First-principles data

- NiHf₂O₅ (Cc): r2SCAN+U formation energy -3.1 eV per atom
- LaCrCoSi₂ (P4/nmm): DFT (r2SCAN) largest atomic moment 3.06 μB, magnetisation 0.00 T, size of the spin polarisation at Fermi level 0.00 %, lead of parallel spins over the best other order -109 meV per magnetic atom
- Hf₃VPd₄Sn₄ (P4̄3m): DFT (r2SCAN) shear modulus 55 GPa, Young's modulus 145 GPa
- black dioptase (CuSiO3) (R-3): r2SCAN+U bulk modulus 89 GPa
- YIn₃O₃ (P3̄m1), NSP calculation: DFT (r2SCAN) density 5.80 g/cm³, cohesive energy 4.67 eV/atom, states at Fermi level 0.168 per eV per atom
- ErZrSbO₅ (Pbca), NSP calculation: r2SCAN+rVV10 (remark: 4f levels left out) calculated least direct gap 3.69 eV
- Mg₄V₃O₇ (R3̄): r2SCAN+U bulk modulus 174 GPa
- CuGeNbO₅ (Pca2₁), NSP calculation: DFT (r2SCAN) calculated band gap 1.5 eV